First-principles data

SCAN run on cubic NaCs₂SbCl₆ finished: V/N = 30.8 Å^3/atom